Computed values

* Ag16BiMg7O32 [I-4]: DFT-PBEsol magnetic moment 0.00 μ_B/atom
* Fe2Co3Ge [P-3m1]: DFT-r2SCAN magnetic moment 1.82 μ_B/atom
* Ba2HoCu2CoO7 [Pmmm]: r²SCAN+U (remark: 4f moments left out) magnetic moment 0.00 μ_B/atom
* Ba2Ag2Se3 [C2/m]: r²SCAN+rVV10 magnetic moment 0.00 μ_B/atom
* Ba2LaTaO6 [C2/m]: DFT-HSE06 magnetic moment 0.00 μ_B/atom
* rocksalt zirconium monosulfide [Fm-3m]: DFT-r2SCAN magnetic moment 0.00 μ_B/atom
* rocksalt hafnium monoboride: DFT-r2SCAN magnetic moment 0.00 μ_B/atom
* Li2C2H2N10·3H2O [P-1]: r²SCAN+D4 magnetic moment 0.00 μ_B/atom
* BaCuSb [P6_3/mmc]: DFT-r2SCAN magnetic moment 0.00 μ_B/atom
* ThAu2 [P6/mmm]: DFT-r2SCAN magnetic moment 0.00 μ_B/atom
* Sc2InS [P6_3/mmc]: DFT-r2SCAN magnetic moment 0.00 μ_B/atom
* Zr4PTe5 [C2/m]: DFT-r2SCAN magnetic moment 0.00 μ_B/atom
* FeSi4P4 [P1]: DFT-r2SCAN magnetic moment 0.00 μ_B/atom
* Rb2Au3Ga2 [P2_1/c]: DFT-r2SCAN magnetic moment 0.00 μ_B/atom
* Mn2TiO4 [P4322]: r²SCAN+U magnetic moment 0.00 μ_B/atom [measured: Mn2TiO4 (β, Fd-3m): saturation moment per atom = 0.071 μB]
* sodium dysprosium tungstate [I-4]: DFT-HSE06 (remark: 4f moments left out) magnetic moment 0.00 μ_B/atom
* TaMoN [P4/nmm]: DFT-PBEsol magnetic moment 0.00 μ_B/atom
* Rb2US4 [I4/mmm]: r²SCAN+rVV10 magnetic moment 0.00 μ_B/atom
* MgC20N2F28 [P-1]: r²SCAN+rVV10 magnetic moment 0.00 μ_B/atom
* TaCo47Ga16 [Fmm2]: DFT-r2SCAN magnetic moment 1.22 μ_B/atom
* LuBi(BO3)2 [R-3]: r²SCAN+rVV10 magnetic moment 0.00 μ_B/atom
* ordered InGe0.5Si0.5Se3 [P31m]: r²SCAN+rVV10 magnetic moment 0.00 μ_B/atom
* Sr16MoSi7O32 [P1]: DFT-PBEsol magnetic moment 0.00 μ_B/atom
* Ca8Mn15SnSb16 [Cm]: r²SCAN+rVV10 magnetic moment 0.12 μ_B/atom